First-principles data

(100) InAlO3 surface (C2/m, #12), 6.4 Å film by LDA -> conduction band minimum below the vacuum level 4.72 eV
Se (C2, #5) by PBE+D3(BJ) -> unit cell dimension a 7.029 Å, b-axis lattice constant 4.064 Å, cell length c 5.133 Å, volumetric mass density 5.365 g/cc, mean NN distance 2.444 Å, mean Se–neighbor distance (2 nearest neighbors) 2.444 Å; vs measured: Se (hexagonal chains, P3121): density 4.81 g/cm³ (298 K)
(110) PtCuAl4 surface (Cmme, #67), 4.5 Å film by r2SCAN (remark: doubtful: it includes the strain energy of another functional's geometry) -> surface energy 1.22 J/m^2
MnFeCo (Fmm2), (100) surface, 5.5 Å film by PBE (remark: doubtful: it includes the strain energy of another functional's geometry) -> surface energy 2.42 J/m^2